First-principles data

GaRu3Ti2 (space group P-3m1, #164)
functional: r2SCAN meta-GGA
CIELAB lightness L*: 80
a* coordinate in CIELAB color space: -1
CIELAB b*: -1
CIELAB chroma: 1

Ga3RuNb2 (space group P63/mmc, #194)
functional: r2SCAN meta-GGA
CIELAB lightness L*: 77
a* coordinate in CIELAB color space: 1
CIELAB b*: 1
CIELAB chroma: 1

Ca5Pd2In (space group I4/mcm)
functional: r2SCAN meta-GGA
CIELAB lightness L*: 82
a* coordinate in CIELAB color space: 3
CIELAB b*: 3
CIELAB chroma: 4

Sn5Mg4 (space group I4/mmm, #139)
functional: r2SCAN meta-GGA
CIELAB lightness L*: 94
a* coordinate in CIELAB color space: 1
CIELAB b*: 2
CIELAB chroma: 2

CoCaB (space group P4/nmm, #129)
functional: r2SCAN+rVV10
CIELAB lightness L*: 71
a* coordinate in CIELAB color space: -5
CIELAB b*: 13
CIELAB chroma: 14

AlRuNiSc (space group F-43m, #216)
functional: r2SCAN meta-GGA
CIELAB lightness L*: 72
a* coordinate in CIELAB color space: 2
CIELAB b*: 4
CIELAB chroma: 4

NiDyB4 (space group I4/mmm, #139)
functional: r2SCAN meta-GGA
CIELAB lightness L*: 74
a* coordinate in CIELAB color space: 0.00
CIELAB b*: 6
CIELAB chroma: 6

Ag5Y4La (space group P4/mmm, #123)
functional: r2SCAN meta-GGA
CIELAB lightness L*: 71
a* coordinate in CIELAB color space: 10
CIELAB b*: 1
CIELAB chroma: 10

GaAgSe2 (space group Pmn21, #31)
functional: r2SCAN+rVV10
CIELAB lightness L*: 61
a* coordinate in CIELAB color space: -1
CIELAB b*: 6
CIELAB chroma: 6

Pd5YCaGe2 (space group P4/mmm, #123)
functional: r2SCAN meta-GGA
CIELAB lightness L*: 81
a* coordinate in CIELAB color space: 4
CIELAB b*: 11
CIELAB chroma: 12

Hf3Zr3NbN8 (space group R-3m)
functional: r2SCAN meta-GGA
CIELAB lightness L*: 78
a* coordinate in CIELAB color space: 23
CIELAB b*: 46
CIELAB chroma: 52

Ra2ScIrO6 (space group Fm-3m)
functional: r2SCAN meta-GGA
CIELAB lightness L*: 54
a* coordinate in CIELAB color space: -14
CIELAB b*: 12
CIELAB chroma: 19